First-principles data

Within HSE06, Ba2Sr2P2O [No. 139] is found to have a lowest Γ-point phonon frequency excluding acoustic modes (imaginary reported as negative) of 54.89 cm⁻¹.
InAl2Bi3 [No. 44] (cell parameters taken from InAl2Sb3) was studied in r2SCAN+D3(BJ), where its calculated band gap equals 0.15 eV.
Within r2SCAN+rVV10, SnMoS2Se2 [P-6m2] is found to have a heat of formation of -0.48 eV/atom.
Within HSE06, Ba4SbBiO [No. 107] is found to have a heat of formation of -1.65 eV/atom.